Simulation summary

diamond-cubic Ge, interstitial Li (Li(i)) diffusion, 1+ charge state
functional: r²SCAN
migration barrier in all three dimensions: 0.47 eV

rutile SnO2 (space group P4_2/mnm), migration of the Mg(Sn)–V(Sn) pair, 6- charge state
functional: HSE
remark: r2SCAN's barrier changed by -0.51 eV from the smaller supercell to the larger, so it may not be converged in the cell's size; The guest and the vacancy have formal charges of one sign, so they may repel, and be kept together only by the definition; In r2SCAN a form with the empty site further from the guest, or the host further rearranged, lies up to 1.0 eV below the lowest compact form; In r2SCAN, at the lowest form, a mostly filled level lies 0.35 eV above the host's conduction edge, so with that method's gap the defect may not hold this charge there
energy barrier for three-dimensional migration: 1.75 eV
energy of the highest-lying transition state in which the impurity atom moves: 1.65 eV

zinc-blende ZnTe, interstitial N (N(i)) diffusion, 1- charge state
functional: HSE
remark: The final single points moved r2SCAN's barrier by +0.13 eV, so it depends on the k-points, or on which electronic state a run finds; this method missed its lab check
migration barrier in all three dimensions: 0.91 eV

β-Si3N4, interstitial Ga (Ga(i)) diffusion, 1+ charge state
functional: RPA+ on r2SCAN's orbitals
remark: In this method r2SCAN's two structures are level within 0.03 eV, so they probably aren't its own minimum and saddle, and its own barrier may be higher; this method missed its lab check
migration energy Em parallel to [0 0 1]: 0.03 eV